interstitial O in amorphous InGaZnO4, at a site where it rests at charge 0 as a peroxide ion, with O bonded to Ga at 1.88 Å, Zn at 1.98 Å, and O bonded to Zn at 2.02 Å, In at 2.45 Å, Fermi level at the conduction band minimum, against ½O2 by DD-PBE0 (remark: a learned potential made the glass; not checked against measurements, and a related check on crystals missed; one site in one model) → defect formation energy E^f[X^q] for q = 0 0.91 eV
CF adsorbed on amorphous SiO2 with 4.1 OH per nm², coverage 0.69 per nm², intact by RPBE-D3//r2SCAN+rVV10 (remark: the same calculation in r2SCAN+rVV10 missed its lab check; one small patch, and a learned potential made the glass; the surface is metastable, as it has a lower form; at best metastable, as a reacted form is lower in r2SCAN+rVV10) → energy of adsorption, negative when adsorption is favorable -0.37 eV
Si(100)-(2×1), with one OH and one H on each dimer, and every OH on the same side of the row, (dimethylamino)trimethylsilane adsorbed, 1.18 nm² cell by optB88-vdW//r2SCAN+rVV10 (remark: not checked against measurements) → adsorption energy of the intact molecule, negative when bound -0.96 eV
bcc Mo(211) with one adsorbed H atom per cell, 146 Å² surface cell by DFT (r2SCAN) → avg. Mo-H bond length, deposit–substrate 1.89 Å
Ru(0001) slab with a (2×2) O_hcp adlayer at ¼ ML and 11.9 added F adatoms per nm², removal of one surface atom as RuO2F2(g), A = 1.01 nm² per surface cell by rev-vdW-DF2//r2SCAN+rVV10 (remark: not checked against measurements; a rebuilt layer, which a real surface needn't reach; an upper bound) → energy of removal at the most favourable site found, using surface ligands where any are needed 5.58 eV
hafnium dioxide (P2_1/c), baddeleyite cell with a < b < c and β = 100°, tensile strain along [100] under uniaxial-stress conditions by DFT (r2SCAN) → minimum phonon frequency over q-points commensurate with a small supercell at a tensile strain of 11.2% (excluding acoustic modes at Γ, imaginary given as negative) 2.32 THz